Relaxed structures from a DFT study of interstitial Mg at the threading edge (a-type) dislocation in AlN (P63mc)

They can include metastable forms and reference structures, such as a clean host or a free molecule. Learned potentials proposed many of the starting structures, and made any amorphous part.

The defect in the perfect supercell (Al336MgN336, charge +2), relaxed in r2SCAN:
673
Lattice="17.088 -18.8346 0 20.1949 18.8346 0 0 0 9.9566" pbc="T T T"
Al 3.102 1.782 0.027
Al 34.181 1.781 0.027
Al 20.194 15.205 0.012
Al 17.088 -18.654 0.864
N 1.457 -0.835 1.826
N 35.825 -0.836 1.826
N 17.087 -17.135 1.943
N 15.536 -14.354 1.893
N 18.639 -14.353 1.893
N 21.75 -14.344 1.886
N 10.871 -11.656 1.882
N 13.974 -11.65 1.885
N 17.087 -11.651 1.873
N 23.304 -11.655 1.881
N 20.201 -11.65 1.885
N 9.318 -8.967 1.879
N 12.422 -8.961 1.88
N 15.532 -8.961 1.877
N 18.643 -8.961 1.877
N 21.753 -8.96 1.879
N 24.857 -8.965 1.878
N 7.764 -6.277 1.88
N 10.87 -6.273 1.878
N 13.978 -6.272 1.877
N 17.087 -6.271 1.876
N 20.197 -6.272 1.876
N 23.305 -6.272 1.877
N 26.41 -6.276 1.878
N 29.517 -6.279 1.879
N 6.208 -3.586 1.88
N 9.317 -3.584 1.879
N 12.425 -3.583 1.877
N 15.533 -3.583 1.876
N 18.642 -3.583 1.875
N 21.75 -3.583 1.876
N 24.857 -3.584 1.877
N 27.964 -3.586 1.879
N 31.073 -3.587 1.88
N 4.641 -0.892 1.891
N 7.761 -0.894 1.885
N 10.871 -0.894 1.879
N 13.98 -0.894 1.877
N 17.087 -0.894 1.875
N 20.195 -0.894 1.875
N 23.303 -0.894 1.877
N 26.411 -0.895 1.879
N 29.52 -0.896 1.885
N 32.64 -0.893 1.891
N 3.117 1.801 1.924
N 6.214 1.796 1.89
N 9.319 1.795 1.882
N 12.426 1.795 1.878
N 15.534 1.795 1.876
N 18.641 1.795 1.876
N 21.749 1.795 1.876
N 24.856 1.794 1.878
N 27.963 1.794 1.882
N 31.067 1.795 1.891
N 34.165 1.8 1.924
N 7.766 4.486 1.884
N 10.872 4.485 1.879
N 13.98 4.484 1.877
N 17.087 4.484 1.877
N 20.195 4.483 1.877
N 23.302 4.483 1.878
N 26.41 4.484 1.88
N 29.516 4.485 1.884
N 32.62 4.489 1.886
N 9.321 7.176 1.879
N 12.427 7.174 1.878
N 15.534 7.172 1.878
N 18.641 7.172 1.878
N 21.748 7.172 1.879
N 24.855 7.172 1.879
N 27.962 7.174 1.881
N 10.874 9.866 1.878
N 13.981 9.863 1.879
N 17.087 9.861 1.88
N 20.195 9.861 1.881
N 23.302 9.861 1.881
N 26.407 9.864 1.88
N 18.64 12.548 1.885
N 21.748 12.549 1.885
N 15.537 12.555 1.883
N 24.852 12.555 1.883
N 20.194 15.228 1.905
N 17.101 15.256 1.888
N 23.287 15.256 1.889
Al 13.964 -15.22 2.486
Al 17.088 -15.248 2.464
Al 20.211 -15.218 2.486
Al 12.421 -12.543 2.474
Al 15.535 -12.531 2.468
Al 18.641 -12.53 2.468
Al 21.755 -12.541 2.474
Al 10.872 -9.859 2.47
Al 23.304 -9.857 2.469
Al 26.408 -9.864 2.468
Al 13.978 -9.848 2.47
Al 17.088 -9.848 2.466
Al 20.199 -9.847 2.47
Al 9.323 -7.174 2.469
Al 12.427 -7.165 2.468
Al 15.534 -7.163 2.466
Al 18.642 -7.162 2.466
Al 21.75 -7.164 2.467
Al 24.854 -7.171 2.467
Al 27.958 -7.177 2.468
Al 4.672 -4.494 2.475
Al 7.774 -4.487 2.47
Al 10.877 -4.48 2.468
Al 13.982 -4.477 2.466
Al 17.089 -4.476 2.465
Al 20.195 -4.476 2.465
Al 23.301 -4.479 2.466
Al 26.404 -4.484 2.467
Al 29.507 -4.49 2.469
Al 3.113 -1.797 2.475
Al 6.224 -1.8 2.476
Al 9.327 -1.793 2.471
Al 12.431 -1.79 2.467
Al 15.536 -1.789 2.466
Al 18.641 -1.789 2.465
Al 21.747 -1.79 2.466
Al 24.852 -1.792 2.467
Al 27.955 -1.795 2.471
Al 31.058 -1.802 2.476
Al 34.169 -1.798 2.475
Al 4.687 0.906 2.494
Al 7.778 0.9 2.476
Al 10.879 0.899 2.469
Al 13.983 0.899 2.466
Al 17.088 0.899 2.465
Al 20.194 0.898 2.466
Al 23.299 0.898 2.467
Al 26.403 0.898 2.47
Al 29.504 0.898 2.476
Al 32.595 0.905 2.494
Al 6.222 3.598 2.479
Al 9.325 3.591 2.471
Al 12.429 3.588 2.468
Al 15.534 3.586 2.466
Al 18.641 3.586 2.466
Al 21.747 3.585 2.467
Al 24.853 3.586 2.468
Al 27.958 3.589 2.472
Al 31.061 3.596 2.479
Al 7.771 6.284 2.471
Al 10.874 6.279 2.469
Al 13.98 6.275 2.467
Al 17.086 6.273 2.467
Al 20.194 6.272 2.468
Al 23.301 6.273 2.468
Al 26.408 6.276 2.47
Al 29.512 6.282 2.472
Al 12.424 8.965 2.468
Al 15.53 8.96 2.469
Al 18.639 8.957 2.47
Al 21.749 8.958 2.47
Al 24.857 8.961 2.47
Al 27.963 8.967 2.47
Al 17.081 11.643 2.473
Al 20.194 11.64 2.476
Al 23.307 11.643 2.474
Al 13.974 11.651 2.47
Al 26.414 11.653 2.471
Al 15.521 14.339 2.475
Al 18.632 14.317 2.488
Al 21.756 14.317 2.488
Al 1.638 0.965 2.632
Al 35.644 0.964 2.633
Al 20.194 16.953 2.561
N 13.975 -15.253 4.384
N 17.088 -15.262 4.384
N 20.2 -15.252 4.384
N 12.427 -12.555 4.374
N 21.748 -12.554 4.373
N 15.534 -12.542 4.362
N 18.641 -12.542 4.362
N 10.874 -9.863 4.369
N 13.979 -9.855 4.368
N 17.088 -9.856 4.366
N 20.196 -9.854 4.367
N 23.302 -9.862 4.368
N 26.407 -9.865 4.367
N 9.32 -7.173 4.368
N 12.426 -7.168 4.367
N 15.534 -7.166 4.365
N 18.642 -7.166 4.365
N 21.749 -7.167 4.366
N 24.855 -7.172 4.366
N 27.961 -7.175 4.367
N 4.66 -4.486 4.369
N 7.766 -4.484 4.369
N 10.873 -4.48 4.367
N 13.98 -4.478 4.365
N 17.087 -4.478 4.364
N 20.195 -4.478 4.365
N 23.302 -4.48 4.365
N 26.409 -4.483 4.367
N 29.516 -4.485 4.369
N 3.086 -1.785 4.368
N 6.209 -1.794 4.372
N 9.318 -1.792 4.369
N 12.426 -1.79 4.366
N 15.534 -1.789 4.365
N 18.641 -1.789 4.364
N 21.749 -1.79 4.365
N 24.856 -1.791 4.366
N 27.963 -1.794 4.369
N 31.073 -1.795 4.371
N 34.196 -1.786 4.368
N 4.656 0.9 4.391
N 7.764 0.898 4.375
N 10.872 0.899 4.369
N 13.979 0.899 4.366
N 17.087 0.9 4.365
N 20.195 0.899 4.365
N 23.303 0.899 4.366
N 26.41 0.898 4.369
N 29.518 0.897 4.375
N 32.626 0.899 4.391
N 6.211 3.589 4.379
N 9.318 3.588 4.371
N 12.425 3.588 4.367
N 15.533 3.589 4.366
N 18.641 3.588 4.365
N 21.749 3.588 4.366
N 24.857 3.588 4.368
N 27.964 3.587 4.372
N 31.071 3.587 4.379
N 7.765 6.279 4.371
N 10.872 6.278 4.368
N 13.979 6.278 4.367
N 17.087 6.278 4.367
N 20.195 6.277 4.367
N 23.303 6.277 4.368
N 26.41 6.277 4.369
N 29.517 6.278 4.372
N 12.425 8.967 4.367
N 15.533 8.967 4.368
N 18.641 8.967 4.369
N 21.749 8.967 4.37
N 24.856 8.967 4.369
N 27.963 8.968 4.369
N 13.979 11.657 4.368
N 17.087 11.656 4.372
N 20.194 11.656 4.375
N 23.302 11.656 4.372
N 26.41 11.658 4.369
N 15.534 14.348 4.369
N 18.645 14.345 4.383
N 21.744 14.345 4.383
N 20.194 17.037 4.423
N 1.555 0.897 4.484
N 35.727 0.896 4.484
Al 15.517 -14.322 4.942
Al 18.658 -14.322 4.942
Al 21.759 -14.336 4.972
Al 10.87 -11.653 4.961
Al 23.306 -11.65 4.96
Al 13.975 -11.641 4.957
Al 17.088 -11.64 4.958
Al 20.201 -11.64 4.956
Al 9.32 -8.967 4.958
Al 12.424 -8.958 4.957
Al 15.533 -8.954 4.956
Al 18.643 -8.954 4.956
Al 21.752 -8.956 4.956
Al 24.856 -8.964 4.957
Al 7.771 -6.281 4.958
Al 10.875 -6.273 4.957
Al 13.981 -6.269 4.956
Al 17.088 -6.268 4.955
Al 20.196 -6.268 4.955
Al 23.302 -6.271 4.955
Al 26.406 -6.277 4.956
Al 29.51 -6.283 4.957
Al 6.222 -3.593 4.961
Al 9.325 -3.586 4.958
Al 12.43 -3.582 4.956
Al 15.535 -3.581 4.955
Al 18.642 -3.581 4.954
Al 21.748 -3.582 4.955
Al 24.853 -3.585 4.956
Al 27.956 -3.589 4.958
Al 31.059 -3.595 4.961
Al 1.562 -0.912 5.022
Al 4.675 -0.893 4.961
Al 7.776 -0.895 4.961
Al 10.879 -0.894 4.957
Al 13.983 -0.893 4.955
Al 17.088 -0.893 4.954
Al 20.194 -0.894 4.954
Al 23.299 -0.895 4.955
Al 26.403 -0.896 4.957
Al 29.505 -0.897 4.961
Al 32.606 -0.895 4.961
Al 35.72 -0.913 5.022
Al 3.139 1.815 5.021
Al 6.228 1.802 4.973
Al 9.327 1.798 4.961
Al 12.43 1.796 4.957
Al 15.535 1.795 4.955
Al 18.641 1.794 4.955
Al 21.747 1.794 4.955
Al 24.852 1.794 4.957
Al 27.955 1.795 4.962
Al 31.054 1.8 4.973
Al 34.143 1.814 5.021
Al 7.773 4.491 4.963
Al 10.876 4.486 4.958
Al 13.981 4.483 4.956
Al 17.087 4.481 4.956
Al 20.194 4.481 4.956
Al 23.3 4.481 4.957
Al 26.406 4.484 4.959
Al 29.509 4.488 4.964
Al 32.612 4.497 4.973
Al 9.322 7.178 4.958
Al 12.427 7.173 4.957
Al 15.533 7.169 4.957
Al 18.64 7.167 4.957
Al 21.748 7.167 4.958
Al 24.855 7.17 4.958
Al 27.96 7.175 4.959
Al 10.872 9.864 4.957
Al 13.977 9.858 4.957
Al 17.084 9.853 4.959
Al 20.194 9.851 4.961
Al 23.303 9.854 4.96
Al 26.411 9.859 4.958
Al 15.527 12.542 4.958
Al 18.638 12.534 4.968
Al 21.75 12.534 4.968
Al 24.86 12.544 4.959
Al 17.081 15.226 4.955
Al 20.194 15.212 4.995
Al 23.307 15.227 4.955
Al 17.088 -17.012 5.062
N 15.499 -14.309 6.827
N 18.676 -14.308 6.827
N 21.746 -14.35 6.873
N 10.871 -11.657 6.86
N 23.304 -11.656 6.86
N 13.967 -11.639 6.854
N 17.088 -11.647 6.86
N 20.208 -11.638 6.853
N 9.318 -8.968 6.857
N 12.42 -8.958 6.855
N 15.531 -8.958 6.855
N 18.644 -8.958 6.855
N 21.755 -8.957 6.855
N 24.857 -8.966 6.856
N 7.766 -6.279 6.858
N 10.87 -6.272 6.856
N 13.978 -6.271 6.855
N 17.088 -6.27 6.854
N 20.197 -6.271 6.854
N 23.305 -6.271 6.854
N 26.41 -6.277 6.856
N 29.515 -6.281 6.857
N 6.214 -3.59 6.861
N 9.319 -3.584 6.857
N 12.426 -3.583 6.855
N 15.534 -3.582 6.854
N 18.642 -3.582 6.853
N 21.75 -3.583 6.854
N 24.856 -3.584 6.855
N 27.961 -3.587 6.857
N 31.067 -3.591 6.861
N 1.564 -0.927 6.923
N 4.671 -0.896 6.858
N 7.77 -0.895 6.86
N 10.874 -0.894 6.857
N 13.98 -0.893 6.854
N 17.088 -0.894 6.854
N 20.195 -0.894 6.854
N 23.302 -0.894 6.855
N 26.408 -0.895 6.857
N 29.511 -0.896 6.86
N 32.61 -0.897 6.858
N 35.717 -0.928 6.923
N 3.102 1.789 6.917
N 6.21 1.794 6.873
N 9.319 1.795 6.861
N 12.426 1.795 6.856
N 15.534 1.795 6.854
N 18.641 1.795 6.854
N 21.749 1.795 6.855
N 24.856 1.795 6.857
N 27.963 1.794 6.861
N 31.072 1.793 6.873
N 34.18 1.788 6.917
N 7.764 4.485 6.863
N 10.872 4.484 6.858
N 13.98 4.484 6.856
N 17.087 4.483 6.855
N 20.195 4.483 6.855
N 23.302 4.483 6.856
N 26.41 4.483 6.859
N 29.518 4.483 6.863
N 32.624 4.484 6.874
N 9.32 7.176 6.858
N 12.426 7.173 6.856
N 15.534 7.172 6.856
N 18.641 7.172 6.857
N 21.748 7.172 6.857
N 24.856 7.172 6.857
N 27.962 7.173 6.859
N 10.874 9.865 6.856
N 13.979 9.86 6.856
N 17.087 9.86 6.859
N 20.195 9.86 6.86
N 23.302 9.86 6.859
N 26.409 9.86 6.857
N 15.531 12.544 6.857
N 18.641 12.549 6.867
N 21.748 12.549 6.867
N 24.857 12.545 6.857
N 17.081 15.222 6.85
N 20.194 15.238 6.894
N 23.308 15.223 6.851
N 17.087 -17.003 7.013
Al 17.088 -15.075 7.4
Al 10.873 -9.859 7.448
Al 23.304 -9.857 7.447
Al 26.408 -9.865 7.446
Al 13.974 -9.842 7.446
Al 17.088 -9.841 7.446
Al 20.203 -9.841 7.446
Al 9.325 -7.175 7.447
Al 12.426 -7.164 7.445
Al 15.534 -7.16 7.445
Al 18.643 -7.16 7.444
Al 21.751 -7.162 7.444
Al 24.854 -7.171 7.445
Al 27.956 -7.179 7.446
Al 4.681 -4.51 7.447
Al 7.779 -4.49 7.448
Al 10.879 -4.48 7.446
Al 13.983 -4.476 7.444
Al 17.089 -4.475 7.444
Al 20.195 -4.476 7.444
Al 23.3 -4.478 7.444
Al 26.402 -4.485 7.446
Al 29.502 -4.493 7.447
Al 3.168 -1.84 7.421
Al 6.239 -1.801 7.449
Al 9.332 -1.793 7.448
Al 12.432 -1.79 7.445
Al 15.536 -1.789 7.444
Al 18.641 -1.789 7.443
Al 21.747 -1.79 7.444
Al 24.85 -1.792 7.445
Al 27.95 -1.796 7.448
Al 31.043 -1.803 7.449
Al 34.114 -1.841 7.421
Al 10.879 0.899 7.447
Al 13.983 0.899 7.445
Al 17.088 0.899 7.444
Al 20.194 0.898 7.444
Al 23.299 0.898 7.445
Al 26.403 0.897 7.448
Al 9.324 3.591 7.45
Al 12.428 3.588 7.446
Al 15.534 3.586 7.445
Al 18.641 3.586 7.444
Al 21.747 3.585 7.445
Al 24.853 3.586 7.447
Al 7.77 6.283 7.449
Al 10.874 6.278 7.447
Al 13.979 6.274 7.445
Al 17.086 6.272 7.445
Al 20.194 6.272 7.446
Al 23.301 6.273 7.447
Al 26.408 6.275 7.448
Al 29.513 6.28 7.45
Al 12.423 8.963 7.446
Al 15.53 8.959 7.446
Al 18.639 8.957 7.448
Al 21.749 8.958 7.448
Al 24.858 8.96 7.448
Al 27.964 8.965 7.447
Al 13.97 11.645 7.446
Al 17.08 11.642 7.45
Al 23.308 11.643 7.45
Al 26.417 11.647 7.447
Al 15.513 14.323 7.446
Al 13.981 -15.227 7.469
Al 20.195 -15.225 7.469
Al 12.423 -12.543 7.451
Al 15.518 -12.51 7.451
Al 18.659 -12.509 7.451
Al 21.753 -12.541 7.451
Al 1.578 0.869 7.487
Al 4.678 0.896 7.473
Al 7.777 0.899 7.453
Al 29.505 0.897 7.454
Al 32.604 0.894 7.473
Al 35.704 0.868 7.487
Al 6.219 3.595 7.458
Al 27.958 3.588 7.45
Al 31.063 3.593 7.458
Al 20.194 11.642 7.453
Al 18.629 14.326 7.458
Al 21.759 14.326 7.458
Al 20.194 17.014 7.468
N 17.088 -14.886 9.248
N 15.5 -12.479 9.349
N 18.675 -12.479 9.349
N 10.874 -9.864 9.348
N 23.303 -9.862 9.347
N 26.407 -9.867 9.346
N 13.969 -9.836 9.346
N 17.088 -9.837 9.344
N 20.207 -9.835 9.345
N 9.323 -7.176 9.346
N 12.424 -7.162 9.345
N 15.533 -7.16 9.344
N 18.643 -7.16 9.343
N 21.752 -7.161 9.344
N 24.855 -7.173 9.345
N 27.958 -7.178 9.345
N 4.684 -4.517 9.348
N 7.775 -4.489 9.347
N 10.875 -4.479 9.345
N 13.98 -4.476 9.344
N 17.088 -4.475 9.343
N 20.195 -4.476 9.343
N 23.302 -4.478 9.344
N 26.406 -4.484 9.345
N 29.506 -4.491 9.347
N 3.228 -1.888 9.319
N 34.054 -1.889 9.319
N 9.328 -1.792 9.348
N 12.429 -1.789 9.345
N 15.534 -1.788 9.343
N 18.641 -1.788 9.343
N 21.748 -1.789 9.343
N 24.853 -1.791 9.345
N 27.954 -1.795 9.348
N 10.872 0.899 9.347
N 13.979 0.9 9.344
N 17.087 0.9 9.343
N 20.195 0.9 9.343
N 23.303 0.899 9.344
N 26.41 0.898 9.347
N 9.316 3.588 9.349
N 12.425 3.588 9.346
N 15.533 3.589 9.344
N 18.641 3.588 9.344
N 21.749 3.588 9.344
N 24.857 3.588 9.346
N 7.766 6.278 9.349
N 10.871 6.277 9.346
N 13.979 6.277 9.345
N 17.087 6.277 9.345
N 20.195 6.277 9.345
N 23.302 6.277 9.346
N 26.41 6.276 9.347
N 29.517 6.276 9.35
N 12.423 8.964 9.345
N 15.532 8.965 9.346
N 18.641 8.966 9.348
N 21.748 8.966 9.348
N 24.857 8.965 9.347
N 27.965 8.964 9.347
N 13.971 11.647 9.346
N 26.417 11.648 9.347
N 15.509 14.317 9.348
N 14.011 -15.262 9.373
N 20.164 -15.261 9.373
N 12.427 -12.556 9.352
N 21.748 -12.554 9.351
N 6.24 -1.802 9.351
N 31.042 -1.803 9.35
N 1.533 0.764 9.438
N 35.749 0.763 9.438
N 4.648 0.886 9.374
N 7.763 0.897 9.353
N 29.519 0.895 9.354
N 32.634 0.885 9.374
N 6.205 3.586 9.357
N 27.966 3.587 9.35
N 31.077 3.584 9.357
N 17.085 11.654 9.35
N 20.194 11.656 9.353
N 23.304 11.654 9.351
N 18.637 14.35 9.362
N 21.752 14.351 9.362
N 20.194 17.07 9.414
Mg 17.088 -16.74 9.462
Al 1.735 -1.058 9.808
Al 35.546 -1.058 9.808
Al 21.748 -14.343 9.943
Al 15.514 -14.248 9.945
Al 18.661 -14.248 9.945
Al 10.868 -11.655 9.939
Al 23.308 -11.652 9.938
Al 13.956 -11.613 9.943
Al 17.088 -11.621 9.928
Al 20.22 -11.612 9.943
Al 9.32 -8.969 9.936
Al 24.857 -8.964 9.935
Al 12.418 -8.949 9.937
Al 15.531 -8.947 9.934
Al 18.646 -8.947 9.934
Al 21.759 -8.947 9.936
Al 7.774 -6.285 9.936
Al 10.874 -6.271 9.936
Al 13.98 -6.266 9.934
Al 17.089 -6.265 9.933
Al 20.197 -6.265 9.933
Al 23.304 -6.268 9.934
Al 26.405 -6.278 9.935
Al 29.506 -6.288 9.936
Al 6.234 -3.601 9.937
Al 9.33 -3.586 9.936
Al 12.431 -3.582 9.934
Al 15.536 -3.58 9.933
Al 18.642 -3.58 9.932
Al 21.748 -3.581 9.933
Al 24.852 -3.584 9.934
Al 27.951 -3.59 9.936
Al 31.047 -3.603 9.937
Al 4.723 -0.905 9.949
Al 7.791 -0.895 9.942
Al 10.883 -0.893 9.936
Al 13.984 -0.893 9.934
Al 17.089 -0.893 9.933
Al 20.194 -0.893 9.933
Al 23.298 -0.894 9.934
Al 26.399 -0.895 9.937
Al 29.491 -0.898 9.941
Al 32.558 -0.906 9.949
Al 6.222 1.8 9.948
Al 9.326 1.798 9.939
Al 12.43 1.796 9.935
Al 15.535 1.795 9.933
Al 18.641 1.794 9.933
Al 21.747 1.794 9.934
Al 24.852 1.794 9.935
Al 27.956 1.796 9.939
Al 31.06 1.798 9.948
Al 7.77 4.489 9.941
Al 10.875 4.485 9.936
Al 13.981 4.483 9.934
Al 17.087 4.481 9.934
Al 20.194 4.481 9.934
Al 23.3 4.481 9.935
Al 26.407 4.483 9.937
Al 29.513 4.487 9.941
Al 32.622 4.49 9.944
Al 9.322 7.177 9.936
Al 12.426 7.17 9.935
Al 15.532 7.168 9.935
Al 18.64 7.166 9.935
Al 21.748 7.166 9.936
Al 24.855 7.168 9.936
Al 27.961 7.172 9.938
Al 10.871 9.863 9.935
Al 13.974 9.852 9.936
Al 17.084 9.851 9.937
Al 20.194 9.85 9.939
Al 23.303 9.851 9.938
Al 26.413 9.854 9.937
Al 15.517 12.525 9.94
Al 18.637 12.531 9.942
Al 21.751 12.531 9.943
Al 24.871 12.526 9.94
Al 17.044 15.171 9.948
Al 23.344 15.172 9.948
